Zr2NiAl2 (C2/c) | r2SCAN meta-GGA | plasma frequency 2.70 eV | rms electron group velocity at EF 2.35 ×10⁵ m/s | λ × ρ0 16.9 ×10⁻¹⁶ Ω m² | ωp,min 2.01 eV | largest principal value of ωp 3.24 eV | ρ0λ along the best axis 11.7 ×10⁻¹⁶ Ω m²
Au3AgCs4 (Pmm2) | r2SCAN meta-GGA | plasma frequency 0.45 eV | rms electron group velocity at EF 2.90 ×10⁵ m/s | λ × ρ0 740 ×10⁻¹⁶ Ω m² | ωp,min 0.37 eV | largest principal value of ωp 0.53 eV | ρ0λ along the best axis 637 ×10⁻¹⁶ Ω m²